In the lab, ZnTiO3 (R-3) at ambient pressure shows a density of 5.16 g/cm³. With GGA-PBEsol, we obtain for zinc metatitanate in Pm-3m (P = 8 GPa) a lattice constant a of 3.751 Å, a density of 5.075 g/cm³, a mean distance to the nearest neighbour of 2.031 Å and a mean distance from the Zn site to its 12 nearest neighbours of 2.652 Å. Calculations on TaNi3Cu3Ga in Pmmm (at 8 GPa) with AM05 yield a volume of 11.6 Å³ per atom.